DFT results

We ran DFT-HSE06 on LaIrAs in I4_1md, #109 and found that its electronic density of states near the Fermi level (within about 0.2 eV) is 0.410 states/eV per atom.
When Ba3Mn2O5 in Immm (on the lattice of Ba3Cu2O5) is calculated with DFT-r2SCAN, the electronic density of states near the Fermi level (within about 0.2 eV) is 0.133 states/eV per atom, the spin polarisation of the electronic states near the Fermi level is 9.56 % and the highest spin magnetic moment among all atomic sites is 3.249 Bohr magnetons.
We ran DFT-PBEsol on ScCo4Zn in F-43m (+4.5% uniaxial strain along [111]) and found that its electronic density of states near the Fermi level (within about 0.2 eV) is 1.232 states/eV per atom, its spin polarisation of the electronic states near the Fermi level is -63.66 %, its highest spin magnetic moment among all atomic sites is 1.319 Bohr magnetons, its E(ε) − E(0) is 12.66 meV per atom and its applied uniaxial stress (σ > 0 for tension) is 7.437 GPa.
When Zr6AuSn in Pm-3, #200 is calculated with r2SCAN+D3(BJ)+SOC, the electronic density of states near the Fermi level (within about 0.2 eV) is 0.525 states/eV per atom.
When VGeP in I4mm is calculated with N12, the electronic density of states near the Fermi level (within about 0.2 eV) is 0.407 states/eV per atom, the average electron speed at the Fermi level is 2.988 10⁵ m/s, the G_VRH is 136.9 GPa, the VRH-averaged elastic modulus E is 326.3 GPa, the C11 is 364.7 GPa and the C12 is 114.9 GPa.
We ran optB88-vdW on Hf2SSe2Te in P3m1, #156 and found that its electronic density of states near the Fermi level (within about 0.2 eV) is 0.209 states/eV per atom.
When Pd3Si2 in P-3m1, #164 is calculated with DFT-r2SCAN, the electronic density of states near the Fermi level (within about 0.2 eV) is 0.460 states/eV per atom, the direction-averaged ωp is 6.934 eV, the in-plane Drude plasma frequency is 7.005 eV, the bare c-axis plasma frequency ωp,c is 6.790 eV, the product of resistivity and electron mean free path, averaged over directions is 8.121 10⁻¹⁶ Ω m² and the ρλ perpendicular to the c-axis is 7.871 10⁻¹⁶ Ω m².
When TiPd5P in P4/mmm is calculated with TPSS, the electronic density of states near the Fermi level (within about 0.2 eV) is 0.590 states/eV per atom.
We ran rev-vdW-DF2 on TiPt2Se6 in P-3m1, #164 (at 4 GPa) and found that its electronic density of states near the Fermi level (within about 0.2 eV) is 0.283 states/eV per atom.
We ran DFT-HSE06 on MgSc2In in Pmmm, #47 and found that its electronic density of states near the Fermi level (within about 0.2 eV) is 0.504 states/eV per atom, its G_VRH is 45.84 GPa, its VRH-averaged elastic modulus E is 110.3 GPa, its ν (Hill average) is 0.203, its longitudinal acoustic velocity (polycrystalline average) is 5.420 km/s and its transverse acoustic velocity vT in polycrystalline form is 3.308 km/s.
We ran LAK on β-MoB in Cmcm (-0.5% biaxial strain in the (010) plane) and found that its electronic density of states near the Fermi level (within about 0.2 eV) is 0.431 states/eV per atom, its average electron speed at the Fermi level is 6.038 10⁵ m/s, its E(ε) − E(0) is 0.952 meV per atom and its average in-plane stress (σxx + σyy)/2 (tensile > 0) is -2.771 GPa.
When In2SbTe in P4/mmm, #123 is calculated with WC, the electronic density of states near the Fermi level (within about 0.2 eV) is 0.362 states/eV per atom and the average electron speed at the Fermi level is 9.343 10⁵ m/s.